Q: What does DFT (r2SCAN) give for Ag (Fm-3m) (in tension along [100], other stresses relaxed) (remark: past the first instability in r2SCAN)?
A: The true stress in tension at 12.5% strain is 7.13 GPa, the true stress in tension at 15% strain is 8.47 GPa, the true stress in tension at 17.5% strain is 9.69 GPa, the true stress in tension at 20% strain is 10.8 GPa, the true stress in tension at 22.5% strain is 11.7 GPa and the true stress in tension at 25% strain is 12.5 GPa.

Q: What does DFT (PBEsol) give for Si2Ti (Cmcm) (C49 structure, axes a < c < b, in tension along [001], other stresses relaxed)?
A: The true stress in tension at 1% strain is 2.67 GPa, the true stress in tension at 2.5% strain is 6.57 GPa, the true stress in tension at 5% strain is 12.6 GPa, the true stress in tension at 7.5% strain is 17.2 GPa, the true stress in tension at 10% strain is 20.5 GPa and the true stress in tension at 12.5% strain is 23.1 GPa.

Task: estimate the DFT (PBEsol) result for PtAl2 (Fm-3m) (fluorite-type structure, in tension along [221], other stresses relaxed) (remark: past the first instability in r2SCAN).
Answer: true stress in tension at 27.5% strain 18.8 GPa, true stress in tension at 30% strain 18.9 GPa and true stress in tension at 32.5% strain 18.2 GPa

Task: estimate the DFT (r2SCAN) result for an ordered alloy with selenium at a site fraction x = 1/16 on the tungsten sublattice of W (Im-3m) (neutral W15Se cell of symmetry Pm-3m, in tension along [100], other stresses relaxed).
Answer: true stress in tension at 15% strain 26.6 GPa, true stress in tension at 16.2% strain 26.2 GPa and true stress in tension at 17.5% strain 25.1 GPa

Task: estimate the rev-vdW-DF2 result for S2Sn (P-3m1) (1T polytype, in tension along [10-10], other stresses relaxed).
Answer: true stress in tension at 1% strain 1.06 GPa, true stress in tension at 2.5% strain 2.57 GPa, true stress in tension at 5% strain 4.78 GPa, true stress in tension at 7.5% strain 6.63 GPa, true stress in tension at 10% strain 8.06 GPa and true stress in tension at 12.5% strain 9.06 GPa